Calculated properties

| formula | symmetry | functional | result |
|---|---|---|---|
| monoclinic ordered Al<sub>0.5</sub>Ga<sub>0.5</sub>Sb | Cm, monoclinic | MACE-MPA-0 (machine-learned potential) | G<sub>H</sub> 25.76 GPa; Young's modulus (Voigt–Reuss–Hill average) 66.18 GPa; maximum phonon frequency at Γ (simulation cell) 287.0 cm⁻¹ |
| zinc-blende Si<sub>0.5</sub>Ge<sub>0.5</sub> | - | PET-OMat-S (machine-learned potential) | G<sub>H</sub> 53.45 GPa; Young's modulus (Voigt–Reuss–Hill average) 128.7 GPa; elastic modulus C<sub>11</sub> 125.2 GPa; elastic modulus C<sub>12</sub> 45.94 GPa; elastic modulus C<sub>44</sub> 65.34 GPa |
| rhombohedral Al2 Ga2 Lu1 O12 Sc3 | R3, rhombohedral | DFT (PBE) | G<sub>H</sub> 79.73 GPa; Young's modulus (Voigt–Reuss–Hill average) 206.1 GPa; elastic modulus C<sub>11</sub> 323.3 GPa; elastic modulus C<sub>12</sub> 155.9 GPa; elastic modulus C<sub>13</sub> 88.12 GPa; elastic modulus C<sub>33</sub> 224.2 GPa |
| monoclinic Cd1 Mg1 O3 Zn1 | Cm, monoclinic | DFT (PBEsol) | G<sub>H</sub> 30.84 GPa; Young's modulus (Voigt–Reuss–Hill average) 85.25 GPa; maximum phonon frequency at Γ (simulation cell) 563.4 cm⁻¹; mixing enthalpy with respect to P3m1 MgZn<sub>2</sub>O<sub>3</sub> and P3m1 MgCd<sub>2</sub>O<sub>3</sub> 0.357 meV atom⁻¹; polycrystalline Poisson's ratio ν (Hill average) 0.382; v<sub>L</sub> (polycrystal) 5.542 km s⁻¹ |